We ran ωB97X-D3(BJ) on the initial complex formed between ZrF$_{4}$ and H$_{2}$O$_{2}$ in the gas phase before protolytic cleavage to Zr(OOH)F$_{3}$ and HF (singlet) and found that its Zr-F distance (bond that the reaction breaks) is 1.95 Å, its Zr-F Mayer bond order (bond that the reaction breaks) is 0.78, its H-O distance (bond that the reaction breaks) is 0.98 Å, its H-O Mayer bond order (bond that the reaction breaks) is 0.94, its Zr-O distance (bond that the reaction forms) is 2.41 Å and its Zr-O Mayer bond order (bond that the reaction forms) is 0.26.